DFT results

We ran PBE on a (10-10) slab of AlCu (R-3m, #166) (thickness t = 4.8 Å) and found that its density of electronic states g(E) within roughly 0.2 eV on either side of the Fermi level is 0.474 states/eV per atom.
We ran LDA on a two-dimensional crystal of CuS2Sn (P4mm, #99) (1-layer slab) (remark: doubtful) and found that its density of electronic states g(E) within roughly 0.2 eV on either side of the Fermi level is 0.266 states/eV per atom.
When TiNbRu2 (P4/mmm) is calculated with revPBE, the density of electronic states g(E) within roughly 0.2 eV on either side of the Fermi level is 0.752 states/eV per atom and the avg. Fermi velocity v_F is 3.527 10⁵ m/s.
We ran PBEsol on CoIrSi2Y (I-4m2, #119) and found that its density of electronic states g(E) within roughly 0.2 eV on either side of the Fermi level is 0.441 states/eV per atom.